Calculated properties

| Compound | Symmetry | Case | Functional | Remark | Result |
|---|---|---|---|---|---|
| a proton bound to N at the 180° domain wall on (21-30) in wurtzite AlN | - | an IDB* with a kink every 2½ cells, whose step moves those kinks, charge +1, one defect per 123 Å² of wall | LDA on r2SCAN+rVV10 geometries | not checked against measurements; uncorrected for its images' field, which can attract the wall | binding energy to the wall (positive if they attract) 0.575 eV; size of its energy difference between the two domains 0.000 eV |
| tetragonal GeO<sub>2</sub> | - | N-As pair (NO–AsGe), in its lowest form at each charge | HSE06 | the supercell may bias an open shell's anisotropy; not checked against measurements | slope of the formation energy with tensile biaxial strain in the (001) plane (charge +1, Fermi level at the valence band top) -23 meV/%; slope of the formation energy with tensile strain under uniaxial stress along [100] (charge +1, Fermi level at the valence band top) -6 meV/% |
| fluorinated α-Al2O3(0001), with 10.2 F per nm² | - | reaction Al* + PEt3(g) → Al(PEt3)* at a top Al atom (originally bonded to 3 F and 3 O), in a rebuilt form of the surface, 1.37 nm² cell | ωB97M-V//r2SCAN+rVV10 | not checked against measurements; the surface has many rebuilt forms, and lower ones may exist | reaction energy of the ligand's uptake -2.27 eV |
| gas-phase dissociative electron attachment e⁻ + GeCl3(NMe2) → GeCl3 + NMe2⁻ | - | - | CCSD(T)//ωB97X-D3(BJ) | not checked against measurements | thermochemical threshold energy at 0 K 2.74 eV |
| SiCl<sub>2</sub>F<sub>2</sub>* → SiCl<sub>2</sub>F* + F* on Si-terminated HfSi(210) (b < c < a) | - | - | harmonic transition-state theory on optB88-vdW//rev-vdW-DF2 | the same calculation in rev-vdW-DF2 missed its lab check on barriers; DFT didn't follow the whole path | log10 of the forward rate constant in s⁻¹ (200 °C) 8.6; log10 of the forward rate constant in s⁻¹ (300 °C) 9.2; log10 of the forward rate constant in s⁻¹ (400 °C) 9.7; log10 of the backward rate constant in s⁻¹ (300 °C, per site at unit coverages) -6.0; log10 of the reaction probability per collision from the gas (300 °C) -1.9 |
| ordered Hf<sub>0.5</sub>Zr<sub>0.5</sub>O<sub>2</sub> | Pc, No. 7 | vacancy-Sc pair (VO–ScHf), on the O site with 2 Hf + 1 Zr neighbours at a mean 2.11 Å, net spin 1 μB at charge 0 and 0 μB at charge -1, in a metastable form at charge -1 | HISS | - | mass-weighted displacement ΔQ between the charge states (0/-1) 2.39 amu^½ Å; largest displacement of an atom between the charge states (0/-1) 0.13 Å |
| uncovered (111) face of iridium | - | O atom (bonded to H and C, and to Ir of the surface) of intact adsorbed tBuOH, coverage 0.98 per nm² | r2SCAN on r2SCAN+rVV10 geometries | - | Bader charge of O (ground state) -1.14 e; Bader charge of O (with the core hole, counting its charge) -0.81 e; adsorbate's gain of Bader electrons with the core hole (which overstates the charge transfer) 0.40 |
| a regular As-As bond with added F near the interface of Al2O3 on As-terminated GaAs(001) | - | 1.0 Å into the GaAs from interface 1, the upper As-terminated (001) face of GaAs against Al2O3 | HISS | one site in one model; the passivant doesn't stay bonded at the defect; the defect moves or rebonds away from this site; includes a wider rearrangement of the stack; not checked against measurements | binding energy (positive if bound) relative to a free F atom (charge -1 before and after) 6.37 eV; binding energy (positive if bound) relative to a free F atom (Fermi level at the VBM of GaAs) 4.67 eV; binding energy (positive if bound) relative to a free F atom (Fermi level at mid-gap of GaAs) 5.48 eV; binding energy (positive if bound) relative to a free F atom (Fermi level at the CBM of GaAs) 6.29 eV |